DD-PBE0 on HSE06 geometries run on monoclinic HfO2 (P2_1/c, #14), nearest-neighbor In_Hf–Zr_Hf pair, charge +1, spin 1, about C1 symmetry, nucleus: Zr with 7 O at 2.04 to 2.22 Å, part of the defect, 2.15 Å from the atom with the most spin finished: net unpaired spin inside the atomic Voronoi polyhedron = -0.017 electrons
PBEsol on HSE06 geometries run on 4H-SiC, nearest-neighbor F_C–Ga_Si pair, 4H polytype, charge +1, spin 1/2, on the hexagonal site of Si and the quasi-cubic site of C, about C1 symmetry, nucleus: Si with 3 C at 1.85 to 1.86 Å, with the most spin (remark: this charge is never the stable one) finished: net unpaired spin inside the atomic Voronoi polyhedron = 0.324 electrons